DFT results

Pt7 Rh5 [C2/m] by r²SCAN → mean Bader basin volume (Rh) 13.5 Å³, mean Bader basin volume (Pt) 15.6 Å³
Pd12 V1 [Im-3] by r²SCAN → energy of formation -0.04 eV/atom
Br6 Li1 Na1 Os1 [P-31c] by r²SCAN+rVV10 shifted to the HSE06 gap → refractive index at 589 nm (across c) 1.98, refractive index at 589 nm (along c) 2.15
Ba3Al2N4 [C2/c] by r²SCAN → elastic constant (C46) 10.2 GPa
Cs1 Cu1 Se3 Th1 [Cmcm] by r²SCAN+rVV10 → calculated band gap 1.92 eV
Ti2PdPt2 [P4/mbm] by r²SCAN → reflectance (450 nm) 48 %, reflectance (550 nm) 53 %, reflectance (633 nm) 52 %, reflectance (650 nm) 51 %
B2 Ir3 Sc1 [P6/mmm] by r²SCAN → resistivity times mean free path along worst axis 25.3 ×10⁻¹⁶ Ω m²
Cl5 Cs3 I2 Pb2 [I4/mmm] by r²SCAN+rVV10 → field gradient Vzz (Pb) -9.01 ×10²¹ V/m², field gradient's asymmetry (Pb) 0.00, field gradient Vzz (I) 15.0 ×10²¹ V/m², field gradient's asymmetry (I) 0.00, quadrupole coupling size (I) 250 MHz, highest NQR line (I) 75.1 MHz
C<sub>18</sub>H<sub>20</sub>N<sub>2</sub> [P2<sub>1</sub>/c] by r²SCAN+rVV10 → electrons per atom (filled shells, C 2p) 2.9, band centre from the valence band top (filled shells, C 2p) -4.38 eV, electrons per atom (filled shells, H 1s) 0.7, band centre from the valence band top (filled shells, H 1s) -5.03 eV, electrons per atom (filled shells, N 2p) 3.6, band centre from the valence band top (filled shells, N 2p) -2.57 eV
C<sub>6</sub>H<sub>8</sub>Cl<sub>4</sub>N<sub>4</sub>Pt [C2/c] by r²SCAN with spin–orbit coupling → valence spin splitting 0.00 meV, valence spin splitting coefficient α 0.00 eV Å, conduction spin splitting 0.00 meV, conduction spin splitting coefficient α 0.00 eV Å
Ag1 Al12 Ga3 [P4/mmm] by r²SCAN → absorption of a small sphere in water (400 to 700 nm) 2.2 μm²/μm³, absorption of a small sphere in water (700 to 1350 nm) 0.51 μm²/μm³
ordered Sr<sub>0.5</sub>Ca<sub>0.5</sub>B<sub>6</sub> [Fm-3m] by r²SCAN → nearest neighbours (B–B) 1.69 Å, nearest neighbours (Ca–B) 3.06 Å, nearest neighbours (Sr–B) 3.06 Å